Calculations on the gas-phase reaction [In(OH)]2 → 2 In(OH) with a collision-limit estimate on PBE0-D3(BJ) (remark: not checked against measurements) yield an upper-bound log10 k(p→∞) at 200 °C, with k in s⁻¹ of 1.7, an upper-bound log10 k(p→∞) at 300 °C, with k in s⁻¹ of 4.5 and an upper-bound log10 k(p→∞) at 400 °C, with k in s⁻¹ of 6.4.
With a collision-limit estimate on ωB97M-V//PBE0-D3(BJ), we obtain for the gas-phase reaction HfF3Cl → HfF2Cl + F (remark: not checked against measurements) an upper-bound log10 k(p→∞) at 200 °C, with k in s⁻¹ of -55.7, an upper-bound log10 k(p→∞) at 300 °C, with k in s⁻¹ of -43.0 and an upper-bound log10 k(p→∞) at 400 °C, with k in s⁻¹ of -34.0.